First-principles data

| compound | space group | system | method | result |
|---|---|---|---|---|
| cubic K$_4$SnS$_4$ | P$\bar{4}$3m | (001) plane strained biaxially by -1.5% | DFT (PBE) | average electron effective mass 0.42 m_0 |
| monoclinic La$_5$Si$_5$I$_3$ | C2/m | - | DFT (PBEsol) | shortest Si–neighbor distance in the first coordination shell 2.357 Å; maximum distance from Si to its first-shell neighbors 2.454 Å |
| orthorhombic LaTaN$_2$O | Fmmm | -1% strain applied along the [010] axis | PET-MAD-S 1.6 (machine-learned potential) | mean atomic volume 13.0 Å^3/atom |
| tetragonal niobyl arsenate (NbAsO$_5$) | P4/nmm | -1% strain applied along the [110] axis | DFT (PBE) | lattice constant a 6.746 Å; cell parameter along the c axis 4.168 Å; density 4.340 g/cm3; average nearest-neighbor distance 1.722 Å; shortest O–neighbor distance in the first coordination shell 1.702 Å; maximum distance from O to its first-shell neighbors 1.774 Å |